Simulation summary

Task: estimate the DFT (r2SCAN) result for Sr2MgReO6 (space group C2/m).
Answer: sizes of spin moments (with spin-orbit coupling, Re) 0.44 μB and net spin moment (with spin-orbit coupling) 0.96 μB per formula unit

Task: estimate the DFT (r2SCAN) result for tetragonal Mg2InSn (space group P4/mmm).
Answer: resistivity times mean free path along worst axis 10.1 ×10⁻¹⁶ Ω m²

Task: estimate the r2SCAN shifted to the HSE06 gap result for monoclinic Ag2P3 (space group C2/m).
Answer: refractive index at long wavelengths 3.42, electronic permittivity 11.7, refractive index at 589 nm 4.24, birefringence at long wavelengths 0.330, birefringence at 589 nm 0.594 and onset of direct absorption at 1 per μm 1.61 eV

Q: What does r2SCAN+rVV10 give for tetragonal K8SrTe6 (space group I-42m)?
A: The formation energy is -1.3 eV per atom.